formula	symmetry	case	theory	electron work function [eV]
intermetallic Zr5InBi3(0001) surface	P6_3/mcm	-	r2SCAN	3.51
ZrAl2Si	I4/mmm	(112) surface	r2SCAN	4.25
low-temperature Ir2LaSi2(001) surface	-	alternate slab termination	PBEsol	2.44
RuNbO4 (ruthenium niobium oxide)	P2_1/c	(11-1) face	r2SCAN	5.29
CaLa2Ga	P4/mmm	(101) surface	r2SCAN	2.30
Pd2IrO6 (palladium iridium oxide)	P4_2/mnm	(110) face	PBEsol	6.71
Mn2Co2Ni2SnGe	R-3m	(01-18) surface	r2SCAN	4.50
intermetallic Pt2Ga(100) surface	Fm-3m	-	r2SCAN	4.95
intermetallic La2Ir3Al9(310) surface	Cmcm	-	r2SCAN	3.31
Fe2RhAl2	I4/mmm	(110) surface	r2SCAN	4.81
AuI (gold iodide)	Cmcm	(221) face	r²SCAN+rVV10	5.15
BaSrPtGaO2	P4/nmm	(001) surface	r2SCAN	1.67
FeCoSi2	P21	(10-1) surface	r2SCAN	4.99
Mo5Al13	C2/m	(31-3) surface	r2SCAN	4.57
intermetallic Sc2Co3Ga(20-25) surface	R-3m	-	r2SCAN	3.58
intermetallic VNi2Be(11-23) surface	P6_3/mmc	spin-unpolarized	PBEsol	4.50
TaV2C2 (tantalum vanadium carbide)	R-3m	(0001) face	r2SCAN	4.46
BaPdPt2	R-3m	(10-14) surface	PBEsol	3.08
intermetallic HfGaAl2(112) surface	I4/mmm	-	r2SCAN	3.99
intermetallic Lu3Ag2Zn2(112) surface	I4/mmm	-	r2SCAN	3.55
Y3Ge5 (yttrium germanide)	P-62c	(10-10) face	r2SCAN	3.84
intermetallic Hf5Sn4(10-12) surface	P6_3/mcm	-	r2SCAN	3.87
intermetallic Ta5Zn(102) surface	P4/mmm	-	r2SCAN	4.20
Pb3Ir3O11 (lead iridium oxide)	Pn-3	(111) face	r2SCAN	6.17